First-principles data

compound; case; method; remark; result
non-crystalline Ga-Zn oxide of metal composition Ga:Zn = 5:1; "Ga atom (bonded to 4 O; 2.81 Å from the defect) at an O vacancy (charge 0; the missing O was bonded to 2 Ga and 1 Zn; nearest metals Ga at 1.4 Å, Ga at 1.6 Å, Zn at 2.3 Å, Ga at 2.8 Å and Ga at 3.2 Å)"; HSE06 on r²SCAN geometries; "such values missed their lab check; a learned potential made the glass"; NQCC C_Q for Ga-71 24.6 MHz
amorphous In-Ga oxide (In:Ga = 1:5); "Ga atom (bonded to 4 O; 2.87 Å from the defect) at an O vacancy holding one H (charge +1; as H on metal; the missing O was bonded to 1 In and 2 Ga; nearest metals Ga at 1.6 Å, In at 2.3 Å, Ga at 2.7 Å, Ga at 2.9 Å and Ga at 3.2 Å)"; HSE06 on r²SCAN geometries; "such values missed their lab check; a learned potential made the glass; includes a lasting rearrangement of the glass"; NQCC C_Q for Ga-71 26.5 MHz
amorphous In-Ga-Zn oxide (In:Ga:Zn = 1:3:6); "Ga atom (bonded to 4 O; 2.40 Å from the defect) at interstitial H (charge -1; as a hydroxyl; nearest metals Zn at 2.4 Å, Ga at 2.4 Å, Zn at 2.5 Å, Zn at 2.6 Å and Ga at 2.6 Å)"; LAK on r²SCAN geometries; "such values missed their lab check; a learned potential made the glass; metals trap two of the electrons, and in HSE06 such forms are almost never as stable as charge +1; includes a lasting rearrangement of the glass"; NQCC C_Q for Ga-71 -13.3 MHz
non-crystalline Ga-Zn oxide of metal composition Ga:Zn = 1:1; "Ga atom (bonded to 4 O; to 5 O without the defect; 3.94 Å from the defect) at an O vacancy holding one H (charge +1; as H on metal; the missing O was bonded to 1 Ga and 3 Zn; nearest metals Zn at 2.0 Å, Zn at 2.0 Å, Ga at 2.1 Å, Zn at 2.1 Å and Ga at 3.2 Å)"; DFT-r2SCAN; "such values missed their lab check; a learned potential made the glass"; "NQCC C_Q for Ga-71 32.4 MHz; quadrupole asymmetry parameter η 0.20"
amorphous Ga-Zn oxide (Ga:Zn = 2:1); "Ga atom (bonded to 4 O; 3.21 Å from the defect) at an O vacancy holding two H (charge 0; as two H on metals; the missing O was bonded to 2 Ga and 1 Zn; nearest metals Ga at 1.7 Å, Ga at 1.9 Å, Zn at 2.0 Å, Zn at 3.0 Å and Ga at 3.1 Å)"; HSE06 on r²SCAN geometries; "such values missed their lab check; a learned potential made the glass"; NQCC C_Q for Ga-71 -13.1 MHz
non-crystalline In-Ga oxide of metal composition In:Ga = 1:2; "Ga atom (bonded to 4 O; 2.99 Å from the defect) at interstitial H (charge +1; as a hydroxyl; nearest metals Ga at 2.5 Å, In at 2.9 Å, In at 2.9 Å, Ga at 3.0 Å and Ga at 3.2 Å)"; DFT-r2SCAN; "such values missed their lab check; a learned potential made the glass; the structure isn't a minimum in HSE06"; "NQCC C_Q for Ga-71 21.0 MHz; quadrupole asymmetry parameter η 0.43"
amorphous 1:4:1 indium-gallium-zinc oxide; "Ga atom (neighbours O at 1.84, 1.87 and 1.93 Å; H at 1.58 Å; nearest metal In at 3.05 Å; 1.58 Å from the defect) at an O vacancy holding one H (charge +1; as H on metal; the missing O was bonded to 1 In, 2 Ga and 1 Zn; nearest metals Ga at 1.8 Å, In at 2.3 Å, Ga at 2.8 Å, Zn at 2.9 Å and Zn at 3.2 Å)"; HSE06 on r²SCAN geometries; "such values missed their lab check; a learned potential made the glass"; "NQCC C_Q for Ga-71 -17.7 MHz; quadrupole asymmetry parameter η 0.89"
amorphous Ga2O3; "Ga atom (bonded to 5 O; 3.65 Å from the defect) at an O vacancy holding two H (charge 0; as two H on metals; the missing O was bonded to 3 Ga; nearest metals Ga at 1.8 Å, Ga at 1.9 Å, Ga at 2.0 Å, Ga at 2.8 Å and Ga at 3.2 Å)"; HSE06 on r²SCAN geometries; "such values missed their lab check; a learned potential made the glass; the sign means little, as η is near 1"; NQCC C_Q for Ga-71 18.7 MHz
amorphous 2:3:1 indium-gallium-zinc oxide; "Ga atom (bonded to 6 O; 3.29 Å from the defect) at an O vacancy (charge +2; the missing O was bonded to 2 In and 2 Zn; nearest metals In at 1.8 Å, Zn at 2.0 Å, Zn at 2.3 Å, In at 3.0 Å and Ga at 3.3 Å)"; LAK on r²SCAN geometries; "such values missed their lab check; a learned potential made the glass"; NQCC C_Q for Ga-71 -7.7 MHz
non-crystalline In-Ga oxide of metal composition In:Ga = 1:1; "Ga atom (bonded to 5 O; 3.10 Å from the defect) at interstitial H (charge -1; as a hydroxyl; nearest metals Ga at 2.4 Å, In at 2.7 Å, In at 2.8 Å, Ga at 3.0 Å and Ga at 3.1 Å)"; HSE06 on r²SCAN geometries; "such values missed their lab check; a learned potential made the glass; it may ionize in a larger cell; metals trap two of the electrons, and in HSE06 such forms are almost never as stable as charge +1"; NQCC C_Q for Ga-71 21.9 MHz
amorphous 1:2:1 indium-gallium-zinc oxide; "Ga atom (neighbours O at 1.84, 1.89 and 1.91 Å; H at 1.55 Å; nearest metal Zn at 2.95 Å; 1.55 Å from the defect) at an O vacancy holding one H (charge +1; as H on metal; the missing O was bonded to 1 In and 2 Ga; nearest metals Ga at 1.8 Å, Ga at 2.2 Å, In at 3.3 Å, In at 3.4 Å and Ga at 3.5 Å)"; HSE06 on r²SCAN geometries; "such values missed their lab check; a learned potential made the glass"; "NQCC C_Q for Ga-71 -29.8 MHz; quadrupole asymmetry parameter η 0.18"
amorphous 3:2:1 indium-gallium-zinc oxide; "Ga atom (bonded to 4 O; 3.31 Å from the defect) at an O vacancy holding one H (charge -1; as H on metal; the missing O was bonded to 3 In; nearest metals In at 1.9 Å, In at 2.0 Å, In at 2.4 Å, In at 3.0 Å and Ga at 3.5 Å)"; HSE06 on r²SCAN geometries; "such values missed their lab check; a learned potential made the glass; metals trap two of the electrons, and in HSE06 such forms are almost never as stable as charge +1"; NQCC C_Q for Ga-71 18.6 MHz
amorphous 5:1:3 indium-gallium-zinc oxide; "Ga atom (bonded to 4 O; 3.57 Å from the defect) at an O vacancy with one H 2.5 Å away (charge -1; as H on metal; the missing O was bonded to 2 In, 1 Ga and 1 Zn; the metals nearest to the vacant site are In at 1.8 Å, In at 1.9 Å, In at 2.7 Å, In at 3.3 Å and Ga at 3.6 Å)"; HSE06 on r²SCAN geometries; "such values missed their lab check; a learned potential made the glass; it may ionize in a larger cell; metals trap two of the electrons, and in HSE06 such forms are almost never as stable as charge +1"; NQCC C_Q for Ga-71 14.4 MHz